First-principles data

r2SCAN+rVV10 predicts that Gd-doped m-HfO₂ (P21/c), 6.25 cat% Gd, with 1.56% compensating O vacancies (clamped to the polar phase's (001) plane at +1% biaxial strain, in its own lowest orientation, one quasi-random Hf30Gd2O63 cell) has a crystal density of 9.915 g/cm3 and an effective polar phonon frequency ω_eff of 333 cm^-1.

PBEsol gives nitrogen atoms randomly occupying carbon lattice sites in TaC (tantalum monocarbide) (space group Fm3̄m) (2.9 per 100 lattice sites, or 6% of the C sites) a crystal density of 14.7 g/cm3 and a volume dilatation referred to a perfect lattice of as many sites (uncertain by no less than 0.5 percentage points) of -0.2 %.

r2SCAN+rVV10 predicts that indium-doped wurtzite GaN (8.33% of cation sites) ((0001) film at +2% biaxial strain, one quasi-random Ga44In4N48 cell) has a crystal density of 6.074 g/cm3, an effective polar phonon frequency perpendicular to c of 516 cm^-1 and an effective polar phonon frequency along the c axis of 505 cm^-1.

r2SCAN+rVV10 predicts that silicon-doped Hf₀.₅Zr₀.₅O₂, monoclinic P21/c polymorph, 6.25% cation-site doping (clamped to the polar phase's (111) plane at +2% biaxial strain, in its own lowest orientation, one quasi-random Hf15Zr15Si2O64 cell) has a crystal density of 7.921 g/cm3 and an effective polar phonon frequency ω_eff of 344 cm^-1.

PBEsol gives phosphorus atoms randomly occupying ruthenium lattice sites in Ru (ruthenium metal) (space group P6₃/mmc) (3.1 per 100 lattice sites) a crystal density of 12.4 g/cm3 and a volume dilatation referred to a perfect lattice of as many sites (uncertain by no less than 0.5 percentage points) of -0.3 %.

r2SCAN+rVV10 gives wurtzite Al0.75Sc0.25N with C on 2.08% of the anion sites and O on 2.08% of the anion sites (stress-free, one quasi-random Al36Sc12CN46O cell) a crystal density of 3.365 g/cm3, an effective polar phonon frequency perpendicular to c of 627 cm^-1 and an effective polar phonon frequency along the c axis of 497 cm^-1.

PBEsol predicts that N atoms randomly occupying interstitial sites in RhAl (rhodium aluminide) (space group Pm3̄m) (2.8 per 100 lattice sites) has a crystal density of 8.08 g/cm3 and a volume dilatation referred to a perfect lattice of as many sites (uncertain by no less than 0.5 percentage points) of 2.4 %.

rev-vdW-DF2 predicts that solid Nb(C5H15N2Si)2(NHtBu)(NtBu) (C5H15N2Si has SMILES CN(C)[N-][Si](C)(C)C) (molecular crystal, space group P21/c, 4 formula units per primitive cell, an ordered model of a disordered crystal) has a ρ_calc of 1.204 g/cm3 and a lattice parameter (unique axis) of 29.860 angstrom.

r2SCAN+rVV10 predicts that neodymium-doped wurtzite GaN (16.7% of cation sites) (stress-free, one quasi-random Ga40Nd8N48 cell) has a crystal density of 6.376 g/cm3, an effective polar phonon frequency perpendicular to c of 489 cm^-1 and an effective polar phonon frequency along the c axis of 448 cm^-1.

rev-vdW-DF2 predicts that solid Ga(C5H6ClO2)3 (C5H6ClO2 has SMILES CC(=O)C(Cl)=C(C)[O-]) (molecular crystal, space group C2/c, 2 formula units per primitive cell, hypothetical packing copied from the Al analogue) has a ρ_calc of 1.698 g/cm3 and a lattice parameter (unique axis) of 9.858 angstrom.

rev-vdW-DF2 gives solid Hf(C13H14)(OMe)(Me) (C13H14 has SMILES CC(C)(c1ccc[cH-]1)c1ccc[cH-]1) (molecular crystal, space group P21/c, 4 formula units per primitive cell, hypothetical packing copied from the Zr analogue) a ρ_calc of 1.976 g/cm3, a lattice parameter (unique axis) of 14.209 angstrom and a lowest optical phonon frequency at q = 0 of 19 cm^-1.

r2SCAN+rVV10 predicts that tetragonal (P42/nmc) ZrO2 with Ca on 3.12% of the cation sites and compensating vacancies on 1.56% of the O sites (clamped to the polar phase's (111) plane at +3% biaxial strain, in its own lowest orientation, one quasi-random Zr31CaO63 cell) (remark: the tetragonal cell is distorted, and is tetragonal only on average) has a crystal density of 5.786 g/cm3 and an effective polar phonon frequency ω_eff of 226 cm^-1.